CsSbCl6 [R-3], neutral Cs vacancy, 32-atom cell, from the pure elements | DFT (r2SCAN) | E_f 6.29 eV
MoP2 [No. 36], In on the Mo site (In(Mo)), dopant: In, 25% | HISS | D(E) averaged from about 0.4 eV below to about 0.4 eV above E_F 0.215 states/eV per atom
Ni4Ti [No. 87] | MACE-MPA-0 (machine-learned potential) | cell volume per atom 11.7 Å3/atom
Nb2CSb [No. 166], Sn on the Sb site (Sn(Sb)), 1 of 13 replaced | hybrid DFT (HSE06) | D(E) averaged from about 0.4 eV below to about 0.4 eV above E_F 0.521 states/eV per atom
GaPd2La5 [No. 69], neutral Ga vacancy (V(Ga)), vs. pure elements, 32 atoms/cell | hybrid DFT (HSE06) (remark: doubtful: it includes the strain energy of another functional's geometry) | E_f 2.14 eV
Ge2As2Te5 [No. 164], vanadium on the Ge site, 1 of 8 replaced | r2SCAN+rVV10 | a-axis lattice constant 4.102 Å | c-axis length 16.82 Å | average distance from the impurity site to the 6 nearest atoms 2.832 Å | relative change in volume per atom -0.636 %
Al2InNP2 [No. 119], (100) surface, t_film = 3.7 Å | r2SCAN+SOC | ionisation energy 4.87 eV
ScHCl [No. 166], neutral native Cl interstitial (Cl(i)), 24-atom host supercell | optB88-vdW | D(E) averaged from about 0.4 eV below to about 0.4 eV above E_F 0.340 states/eV per atom
NbTa2AsP2 [No. 38] | r2SCAN+D3(BJ)-ATM | E_form -0.96 eV per atom
CsK11Ga12H12 [C2/m], close pair | DFT-PBEsol | pair binding energy (negative = bound) -0.017 eV
CdI2-type ZrTe2, Pd on the Zr site (Pd(Zr)), 1 of 9 replaced | rev-vdW-DF2 | D(E) averaged from about 0.4 eV below to about 0.4 eV above E_F 0.368 states/eV per atom
SnInZr2 [No. 123], Tl on the In site (Tl(In)), 1 of 8 replaced | DFT (r2SCAN) | ΔE_sub 0.56 eV
hexagonal Ti5Si3 | HSEsol | D(E) averaged from about 0.4 eV below to about 0.4 eV above E_F 0.404 states/eV per atom
FePd7 [Fm-3m], neutral Pd vacancy (next to 2 Fe and 10 Pd), 32-atom cell | hybrid DFT (HSE06) | D(E) averaged from about 0.4 eV below to about 0.4 eV above E_F 0.533 states/eV per atom | spin polarization ratio near the Fermi energy -67.41 % | net spin magnetization integrated over the cell 24.56 μB | maximum local spin moment 3.868 μB
Pt2Mg3 [C2/m] | DFT-PBEsol | D(E) averaged from about 0.4 eV below to about 0.4 eV above E_F 0.372 states/eV per atom
Mg8SiSn3, (111) film, about 12 Å thick, with Hg for the outermost Mg | HISS+SOC | E_vac − E_CBM 4.07 eV